Computed values

- TiFeIrAl in #216, temperature: 300, carriers: electrons, doping: 19: DFT-r2SCAN electron mobility μe at 300 K along the second-highest-mobility axis (AMSET) 116 cm2/V·s, relative contribution of polar optical phonons to electron scattering in the pure crystal at 300 K 77 %, intrinsic electron–polar-phonon scattering rate at 300 K 12.2 per ps, μe (n = 10¹⁹ cm⁻³, 300 K, AMSET) 78 cm2/V·s, AMSET n-type conductivity at 300 K for n = 10¹⁹ cm⁻³ 125 S/cm, maximum n-type power factor along the best axis at 300 K (AMSET) 88.1 μW/(cm K²)
- InGa3O6 in #8, temperature: 300, carriers: electrons, doping: 19: DFT-r2SCAN electron mobility μe at 300 K along the second-highest-mobility axis (AMSET) 187 cm2/V·s, relative contribution of polar optical phonons to electron scattering in the pure crystal at 300 K 92 %, intrinsic electron–polar-phonon scattering rate at 300 K 34.3 per ps, μe (n = 10¹⁹ cm⁻³, 300 K, AMSET) 152 cm2/V·s, AMSET n-type conductivity at 300 K for n = 10¹⁹ cm⁻³ 243 S/cm, maximum n-type power factor along the best axis at 300 K (AMSET) 3.3 μW/(cm K²)